First-principles data

Formula & Symmetry & Method & Remark & top zone-centre optical mode [1/cm] \\
\hline
trigonal WSiC₂ & P3m1 & PET-OMat-S (machine-learned potential) & without LO-TO splitting & 798 \\
trigonal ordered In₀.₅Sc₀.₅N & P3m1 & PET-OMat-S (machine-learned potential) & without LO-TO splitting & 557 \\